Calculated properties

[r2SCAN meta-GGA] Fe3NiAl4 [P4/mmm]: interband imaginary permittivity ε″ at 3 eV = 15, interband imaginary permittivity ε″ at 5 eV = 11
[r2SCAN meta-GGA] Al5CuZr2 [Pbam]: interband imaginary permittivity ε″ at 3 eV = 16, interband imaginary permittivity ε″ at 5 eV = 13
[r2SCAN meta-GGA] Zr2IrIn [P4/mmm]: interband imaginary permittivity ε″ at 3 eV = 16, interband imaginary permittivity ε″ at 5 eV = 15
[r2SCAN meta-GGA] Zn8AuAg4 [Pmm2]: interband imaginary permittivity ε″ at 0.5 eV = 128, interband imaginary permittivity ε″ at 0.75 eV = 66, interband imaginary permittivity ε″ at 1 eV = 45, interband imaginary permittivity ε″ at 1.25 eV = 34, interband imaginary permittivity ε″ at 1.5 eV = 31, interband imaginary permittivity ε″ at 2 eV = 26
[r2SCAN meta-GGA] Ga9Ni2Ca3 [Immm]: interband imaginary permittivity ε″ at 0.5 eV = 41, interband imaginary permittivity ε″ at 0.75 eV = 47, interband imaginary permittivity ε″ at 1 eV = 52, interband imaginary permittivity ε″ at 1.25 eV = 40, interband imaginary permittivity ε″ at 1.5 eV = 30, interband imaginary permittivity ε″ at 2 eV = 21
[r2SCAN meta-GGA] Ga3Zn2Ba3 [Cmcm]: interband imaginary permittivity ε″ at 0.5 eV = 34, interband imaginary permittivity ε″ at 0.75 eV = 27, interband imaginary permittivity ε″ at 1 eV = 20, interband imaginary permittivity ε″ at 1.25 eV = 20, interband imaginary permittivity ε″ at 1.5 eV = 21, interband imaginary permittivity ε″ at 2 eV = 17
[r2SCAN meta-GGA] RhMg2Sc2 [I4/mmm]: interband imaginary permittivity ε″ at 3 eV = 12, interband imaginary permittivity ε″ at 5 eV = 7.5
[r2SCAN meta-GGA] Hf2O [Pnnm]: interband imaginary permittivity ε″ at 3 eV = 11, interband imaginary permittivity ε″ at 5 eV = 9.6
[r2SCAN meta-GGA] ZnNiTi [Cmcm]: interband imaginary permittivity ε″ at 3 eV = 13, interband imaginary permittivity ε″ at 5 eV = 6.6
[r2SCAN meta-GGA] InIr2La2 [P4/mbm]: interband imaginary permittivity ε″ at 3 eV = 15, interband imaginary permittivity ε″ at 5 eV = 6.8
[r2SCAN meta-GGA] Pd5Se [Cmmm]: interband imaginary permittivity ε″ at 3 eV = 11, interband imaginary permittivity ε″ at 5 eV = 5.3
[r2SCAN meta-GGA] Ta2Co3Rh3 [Pmmm]: interband imaginary permittivity ε″ at 0.5 eV = 35, interband imaginary permittivity ε″ at 0.75 eV = 24, interband imaginary permittivity ε″ at 1 eV = 18, interband imaginary permittivity ε″ at 1.25 eV = 23, interband imaginary permittivity ε″ at 1.5 eV = 29, interband imaginary permittivity ε″ at 2 eV = 40
[r2SCAN meta-GGA] BaSrCuGeSi2 [Fmmm]: interband imaginary permittivity ε″ at 3 eV = 13, interband imaginary permittivity ε″ at 5 eV = 6.9
[r2SCAN meta-GGA] RhMgGe2 [Cmcm]: interband imaginary permittivity ε″ at 3 eV = 15, interband imaginary permittivity ε″ at 5 eV = 10
[r2SCAN meta-GGA] PtRhMg4 [C2/m]: interband imaginary permittivity ε″ at 3 eV = 11, interband imaginary permittivity ε″ at 5 eV = 4.7
[r2SCAN meta-GGA] La2Pd3AlSn4 [P-4m2]: interband imaginary permittivity ε″ at 0.5 eV = 48, interband imaginary permittivity ε″ at 0.75 eV = 22, interband imaginary permittivity ε″ at 1 eV = 19, interband imaginary permittivity ε″ at 1.25 eV = 19, interband imaginary permittivity ε″ at 1.5 eV = 19, interband imaginary permittivity ε″ at 2 eV = 20
[r2SCAN meta-GGA] Sr2ZnIn3 [Cm]: interband imaginary permittivity ε″ at 0.5 eV = 17, interband imaginary permittivity ε″ at 0.75 eV = 21, interband imaginary permittivity ε″ at 1 eV = 29, interband imaginary permittivity ε″ at 1.25 eV = 20, interband imaginary permittivity ε″ at 1.5 eV = 25, interband imaginary permittivity ε″ at 2 eV = 29
[r2SCAN meta-GGA] La2GaGe3 [Fmmm]: interband imaginary permittivity ε″ at 0.5 eV = 80, interband imaginary permittivity ε″ at 0.75 eV = 47, interband imaginary permittivity ε″ at 1 eV = 40, interband imaginary permittivity ε″ at 1.25 eV = 34, interband imaginary permittivity ε″ at 1.5 eV = 26, interband imaginary permittivity ε″ at 2 eV = 15
[r2SCAN meta-GGA] Ga10PdLa2 [I4/mmm]: interband imaginary permittivity ε″ at 3 eV = 19, interband imaginary permittivity ε″ at 5 eV = 7.4
[r2SCAN meta-GGA] Cu5Zn2Si [I4/mmm]: interband imaginary permittivity ε″ at 0.5 eV = 52, interband imaginary permittivity ε″ at 0.75 eV = 19, interband imaginary permittivity ε″ at 1 eV = 13, interband imaginary permittivity ε″ at 1.25 eV = 12, interband imaginary permittivity ε″ at 1.5 eV = 10, interband imaginary permittivity ε″ at 2 eV = 12
[r2SCAN meta-GGA] SrLaMg2 [P4/mmm]: interband imaginary permittivity ε″ at 3 eV = 9.0, interband imaginary permittivity ε″ at 5 eV = 3.0
[r2SCAN meta-GGA] CaNiRh2Ga4 [R-3m]: interband imaginary permittivity ε″ at 3 eV = 8.5, interband imaginary permittivity ε″ at 5 eV = 6.4
[r2SCAN meta-GGA] AlCu4Sr2Ge3 [P-4m2]: interband imaginary permittivity ε″ at 0.5 eV = 53, interband imaginary permittivity ε″ at 0.75 eV = 34, interband imaginary permittivity ε″ at 1 eV = 18, interband imaginary permittivity ε″ at 1.25 eV = 17, interband imaginary permittivity ε″ at 1.5 eV = 15, interband imaginary permittivity ε″ at 2 eV = 10
[r2SCAN meta-GGA] Rh2MgSb [Fm-3m]: interband imaginary permittivity ε″ at 3 eV = 13, interband imaginary permittivity ε″ at 5 eV = 8.9
[r2SCAN meta-GGA] Al2NiLa6 [P-62m]: interband imaginary permittivity ε″ at 3 eV = 9.3, interband imaginary permittivity ε″ at 5 eV = 5.1
[r2SCAN meta-GGA] Mg4In4Ga [I4/mmm]: interband imaginary permittivity ε″ at 3 eV = 5.2, interband imaginary permittivity ε″ at 5 eV = 0.98
[r2SCAN meta-GGA] La2Pd3CuAs4 [P-4m2]: interband imaginary permittivity ε″ at 0.5 eV = 56, interband imaginary permittivity ε″ at 0.75 eV = 44, interband imaginary permittivity ε″ at 1 eV = 25, interband imaginary permittivity ε″ at 1.25 eV = 18, interband imaginary permittivity ε″ at 1.5 eV = 12, interband imaginary permittivity ε″ at 2 eV = 13
[r2SCAN meta-GGA] Fe3W [Immm]: interband imaginary permittivity ε″ at 0.5 eV = 39, interband imaginary permittivity ε″ at 0.75 eV = 37, interband imaginary permittivity ε″ at 1 eV = 37, interband imaginary permittivity ε″ at 1.25 eV = 34, interband imaginary permittivity ε″ at 1.5 eV = 32, interband imaginary permittivity ε″ at 2 eV = 29
[r2SCAN meta-GGA] Co2Fe6N [I4/mmm]: interband imaginary permittivity ε″ at 3 eV = 16, interband imaginary permittivity ε″ at 5 eV = 5.9
[r2SCAN meta-GGA] GaPd2CaSi [P4/nmm]: interband imaginary permittivity ε″ at 3 eV = 3.6, interband imaginary permittivity ε″ at 5 eV = 5.4
[r2SCAN meta-GGA] Mg2ScBa [P4/mmm]: interband imaginary permittivity ε″ at 3 eV = 5.9, interband imaginary permittivity ε″ at 5 eV = 4.9
[r2SCAN meta-GGA] Sn4PtNi3Ca2 [P-4m2]: interband imaginary permittivity ε″ at 3 eV = 7.7, interband imaginary permittivity ε″ at 5 eV = 6.7